Simulation summary

Crystal & Symmetry & Case & Functional & Remark & Result \\
\hline
GeTe$_{2}$ (germanium ditelluride) & Fdd2 & -3% equibiaxial strain in (001) & r2SCAN & - & longest Ge–X distance (X = first-shell neighbor) 2.603 Å; lattice strain perpendicular to the (001) planes 3.821 % \\
WMoSiGe3 & Cm & -0.5% uniaxial strain along [100] & r2SCAN & - & longest Ge–X distance (X = first-shell neighbor) 2.738 Å; average transverse strain 0.088 % \\
Sn2Ge3S2Te3 & Cm & +1% uniaxial strain along [100] & HSE06 & doubtful: two programs disagree under PBEsol & longest Ge–X distance (X = first-shell neighbor) 3.352 Å \\
ZrSi2-type hafnium digermanide & - & under uniaxial strain of +2% in the [001] direction & r2SCAN & - & longest Ge–X distance (X = first-shell neighbor) 2.878 Å; average transverse strain -0.573 % \\
BiSbGeO5 & Cm & +0.8% uniaxial strain along [001] & r2SCAN & - & longest Ge–X distance (X = first-shell neighbor) 1.796 Å; average transverse strain -0.138 % \\
Zr$_{4}$V$_{3}$CrGe$_{4}$ & C2/m & pressurized to 5 GPa & r2SCAN & - & longest Ge–X distance (X = first-shell neighbor) 2.825 Å; relative change in volume ΔV/V$_{0}$ -2.915 % \\
La$_{3}$CuGe$_{3}$ & Imm2 & -3% equibiaxial strain in (001) & r2SCAN & - & longest Ge–X distance (X = first-shell neighbor) 2.589 Å; lattice strain perpendicular to the (001) planes 1.902 % \\